Calculated properties

Cu6PtNi3Sc6 in P-6
functional: r2SCAN meta-GGA
density: 6.637 g/cm³
mean distance to the nearest neighbour: 2.578 Å
lattice constant a: 6.524 Å
lattice constant c: 6.937 Å
mean distance from Ni to its 9 nearest neighbours: 2.614 Å
mean distance from Pt to its 9 nearest neighbours: 2.680 Å